Calculated properties

At the ωB97M-V//ωB97X-D3(BJ) level, gaseous W(CO)(N2) (name: carbonyl(dinitrogen)tungsten) (remark: a ground state's spin is unsure; spin-contaminated; lacks the spin-orbit correction; not a one-electron transition, so may not be a spectrum's first strong band) shows a change in the anion's energy on relaxing from the neutral's geometry of -0.28 eV.
At the HSE06 (relaxed in HSE06) level, one extra H2O molecule (intact or dissociated into two OH groups) in low-density a-InGaZnO4 (4.75 g/cm³) (at a site beside a void where it rests at charge 0 as two hydroxyls, with O bonded to Zn at 2.01 Å, In at 2.29 Å, In at 2.30 Å, and O bonded to Ga at 1.91 Å, In at 2.35 Å, Fermi level at the conduction band minimum, against water vapour) (remark: a learned potential made the glass; not checked against measurements, and a related check on crystals missed; without dispersion; one site in one model) shows a formation energy (charge 0) of -1.27 eV.
At the r²SCAN level, orthorhombic Li4Sr3Sb4 in Immm, #71 (r2SCAN structure, axes a < b < c) (remark: without dispersion, so weakly bound layers or chains may lie too far apart; its Fermi surface is small, so slight doping could change this greatly) shows a ballistic conductance per area (across the (001) plane) of 0.0143 ×10¹⁵ S/m², a ballistic conductance per area (across the (100) plane) of 0.0352 ×10¹⁵ S/m², a ballistic conductance per area (across the (010) plane) of 0.0644 ×10¹⁵ S/m², a ballistic conductance per area (across the (110) plane) of 0.0472 ×10¹⁵ S/m², a ballistic conductance per area (across the (101) plane) of 0.0341 ×10¹⁵ S/m² and a ballistic conductance per area (across the (011) plane) of 0.0585 ×10¹⁵ S/m².
According to a collision-limit estimate on ωB97M(2)//PBE0-D3(BJ), the gas-phase reaction SnF4(AsH3) → SnF4 + AsH3 (remark: not checked against measurements) has a log10 of an upper bound on the high-pressure rate constant in s⁻¹ (200 °C) of 12.1 and a log10 of an upper bound on the high-pressure rate constant in s⁻¹ (300 °C) of 12.9.
At the PBEsol level, the band of the O-H stretch of weakly hydrogen-bonded OH bonded to Si (the lower in wavenumber of 2 such; one mode per cell) at the reacting site before the step Hf-O-H* + ZrCl4 → Hf-O-ZrCl3* + HCl (earlier: HfCl4 binds at O-H and loses Cl as HCl, then H2O replaces the grafted group's Cl with OH, releasing HCl (three times)) on OH-terminated α-cristobalite SiO2(101) with 4.9 single Si-OH groups per nm² (1.6 nm² cell) (remark: such values missed their lab check in r2SCAN+rVV10) shows a harmonic wavenumber of 3479 cm-1.
According to HSE06 ΔSCF, an O atom (bonded to 3 Hf at 2.04 to 2.13 Å; 2.6 Å from the defect's centre; 4.5 Å into the monoclinic HfO2 from the interface) at interstitial H (charge -1; 4.5 Å into the monoclinic HfO2 from the interface) in a stack of monoclinic HfO2(001) on amorphous SiO2 (remark: atoms' shifts narrowly missed their lab check; one small model of the interface) has a core-level O 1s binding-energy shift (relative to the same atom without the defect) of -0.25 eV.
At the RPBE ΔSCF on r²SCAN+rVV10 geometries level, a Cl atom (bonded to 3 Mo of the surface) of the adsorbed product of the step TaCl5 → TaCl4* + Cl* on bare Mo(110) slab (coverage 0.89 per nm²) (remark: its lab check passed, but had no case like this; the product may have lower forms) shows a core-level Cl 2p3/2 binding energy (from the Fermi level, calibrated to one measured line) of 199.33 eV.
At the rev-vdW-DF2 on r²SCAN+rVV10 geometries level, one nitrogen atom on suspended defect-free monolayer 1H-MoS2 (where it lands) shows a net spin moment of 1 μB.
At the PBE0-D3(BJ)//ωB97X-D3(BJ) level, the gas-phase ion-pair formation e⁻ + MgCl(NHtBu) → MgCl⁻ + NHtBu⁺ (rearranged) + e⁻ (remark: not checked against measurements) shows a thermochemical threshold energy at 0 K of 6.53 eV.
At the rev-vdW-DF2 level, the elementary step RuO(C6H6)* + * → RuO* + C6H6* on Ru(10-11) (remark: this method missed its lab check; close to its periodic image, so may depend on the cell's size) shows an activation barrier from the adsorbed reactant of 0.10 eV.
At the optB88-vdW//rev-vdW-DF2 level, the reaction CH3N(CH3)CH2C(CH3)O* → CH3N(CH3)CHC(CH3)O* + H* on Ni-terminated δ-Ni2Si(100) (axes b < a < c) (remark: not checked against measurements) shows a reaction energy (each species adsorbed separately) of 0.04 eV.
At the LDA level, polar orthorhombic Hf0.5Zr0.5O2 with Sn substituting for 12.5% of the cations (stress-free, one quasi-random Hf14Zr14Sn4O64 cell, uniform polarization reversal through the tetragonal structure) (remark: the same calculation in r2SCAN+rVV10 missed its lab check; the tetragonal structure is no minimum here, so the path may pass by others; real films switch at far lower fields) shows an intrinsic coercive field from the path's steepest slope (forward) of 12.5 MV/cm and an intrinsic coercive field from the path's steepest slope (backward) of 12.0 MV/cm.